| compound | symmetry | case | method | result | observed |
|---|---|---|---|---|---|
| CuFeNi4S8 | F-43m | - | GGA-PBEsol | crystallographic density D_x 4.991 g cm⁻³; average nearest-neighbour interatomic distance 2.182 Å; lattice parameter along the a axis 9.332 Å; ⟨d⟩ from the Ni site to its 6 NNs 2.257 Å | - |
| ordered Ta0.2Nb0.8C | P-6m2 | - | GGA-PBE | crystallographic density D_x 8.757 g cm⁻³; average nearest-neighbour interatomic distance 2.273 Å; lattice parameter along the a axis 3.054 Å; cell length c 14.38 Å; ⟨d⟩ from the C site to its 6 NNs 2.275 Å | - |
| cubic strontium zirconate | Pm-3m | - | GGA-PBE | crystallographic density D_x 5.176 g cm⁻³; average nearest-neighbour interatomic distance 2.260 Å; lattice parameter along the a axis 4.175 Å; ⟨d⟩ from the Sr site to its 12 NNs 2.952 Å | density 5.48 g/cm³ (cubic perovskite, pycnometry), a = 4.154 Å (cubic perovskite, high-temperature phase, stable above 1360 K) |
| ordered In0.5Al1.5O3 | R-3 | R-3-ordered, unlike-pair fraction 50% | GGA-PBE | crystallographic density D_x 4.933 g cm⁻³; average nearest-neighbour interatomic distance 1.914 Å; lattice parameter along the a axis 5.003 Å; cell length c 27.18 Å | - |
| GeNbSiZr | R3m | - | GGA-PBE | crystallographic density D_x 6.318 g cm⁻³; average nearest-neighbour interatomic distance 2.616 Å; lattice parameter along the a axis 3.714 Å; cell length c 18.80 Å; ⟨d⟩ from the Ge site to its 6 NNs 2.694 Å | - |
| Al2Pd | Fm-3m | - | GGA-PBE | crystallographic density D_x 5.074 g cm⁻³; average nearest-neighbour interatomic distance 2.574 Å; lattice parameter along the a axis 5.943 Å; ⟨d⟩ from the Pd site to its 8 NNs 2.574 Å | - |
| IrNi3Si8 | Cmmm | - | GGA-PBE | crystallographic density D_x 5.867 g cm⁻³; average nearest-neighbour interatomic distance 2.369 Å; lattice parameter along the a axis 7.828 Å; b-axis lattice constant 10.95 Å; cell length c 3.915 Å; ⟨d⟩ from the Ir site to its 8 NNs 2.439 Å | - |
| ordered Mg0.75Zn0.25O | R-3m | - | GGA-PBEsol | crystallographic density D_x 4.447 g cm⁻³; average nearest-neighbour interatomic distance 2.107 Å; lattice parameter along the a axis 2.992 Å; cell length c 29.23 Å; closest interatomic contact involving zinc 2.134 Å | - |
| La3YO6 | Cm | - | LDA | crystallographic density D_x 6.710 g cm⁻³; average nearest-neighbour interatomic distance 2.310 Å; lattice parameter along the a axis 13.46 Å; b-axis lattice constant 3.833 Å; cell length c 6.612 Å; cell angle beta (conventional cell) 119.2 degrees | - |
| HfN2Nb | Pmmn | - | GGA-PBE | crystallographic density D_x 11.12 g cm⁻³; average nearest-neighbour interatomic distance 2.232 Å; lattice parameter along the a axis 3.058 Å; b-axis lattice constant 5.502 Å; cell length c 5.314 Å; ⟨d⟩ from the Nb site to its 6 NNs 2.230 Å | - |
| cubic perovskite AlBiO3 | - | - | PBE+D3(BJ) | crystallographic density D_x 8.830 g cm⁻³; average nearest-neighbour interatomic distance 2.039 Å; lattice parameter along the a axis 3.766 Å; closest interatomic contact involving bismuth 2.663 Å | AlBiO3 (perovskite, R3c): density 8.201 g/cm³ (from unit-cell volume) |
| Ag2GeHgS4 | I-4 | - | GGA-PBEsol | crystallographic density D_x 5.673 g cm⁻³; average nearest-neighbour interatomic distance 2.353 Å; lattice parameter along the a axis 5.709 Å; cell length c 11.08 Å; ⟨d⟩ from the Hg site to its 4 NNs 2.549 Å | Ag2GeHgS4 (orthorhombic): density 5.629 g/cm³ (calculated from X-ray cell) |
| C2SiTi | P3m1 | - | r²SCAN | crystallographic density D_x 3.550 g cm⁻³; average nearest-neighbour interatomic distance 1.939 Å; lattice parameter along the a axis 3.189 Å; cell length c 15.93 Å; ⟨d⟩ from the Ti site to its 4 NNs 2.008 Å | - |
| LuBiTa2Se8 | Cm | - | GGA-PBE | crystallographic density D_x 6.539 g cm⁻³; average nearest-neighbour interatomic distance 2.561 Å; lattice parameter along the a axis 19.23 Å; b-axis lattice constant 5.131 Å; cell length c 7.095 Å; cell angle beta (conventional cell) 92.08 degrees | - |
| C3Si2Sn3 | Amm2 | - | GGA-PBE | crystallographic density D_x 5.020 g cm⁻³; average nearest-neighbour interatomic distance 2.007 Å; lattice parameter along the a axis 3.432 Å; b-axis lattice constant 6.206 Å; cell length c 13.92 Å; ⟨d⟩ from the Sn site to its 2 NNs 2.274 Å | - |
| ordered Hf0.25Ti0.75Se2 | Cmmm | - | GGA-PBEsol | crystallographic density D_x 6.446 g cm⁻³; average nearest-neighbour interatomic distance 2.641 Å; lattice parameter along the a axis 7.887 Å; b-axis lattice constant 13.02 Å; cell length c 4.787 Å; ⟨d⟩ from the Ti site to its 8 NNs 2.720 Å | - |